Computed values

Task: estimate the result of a mean-field microkinetic model on rev-vdW-DF2 (worse than guessing on published processes) for the Ir(acac)3/HCOOH thermal ALD process for Ir on Ir(100) (doses: 10 Pa for 2 s then 100 Pa for 10 s, with 5 s purges, acac: acetylacetonate) (remark: this model missed its lab check; the model has no sink for the precursor's carbon, so any that stays limits growth; saturation is unsure, as dense layers rebuild the surface; self-limited growth, with solid C favoured).
Answer: net GPC (Ir, 300 °C) 0.28 atoms/nm² and net GPC (Ir, 400 °C) 0.38 atoms/nm²